Computed values

We ran r2SCAN on the (Na(Cu)–Cl(O)) defect complex in Cu2O [Pn-3m] (charge +1) and found that its net Bader charge of one copper atom located 3.6 Å from the centre of the defect is 0.55 e, its net Bader charge of one copper atom located 4.6 Å from the centre of the defect is 0.55 e, its net Bader charge of one copper atom located 4.7 Å from the centre of the defect is 0.55 e, its average Bader charge of 2 Cu atoms 4.8 Å from the defect center is 0.56 e and its net Bader charge of one copper atom located 5.9 Å from the centre of the defect is 0.57 e.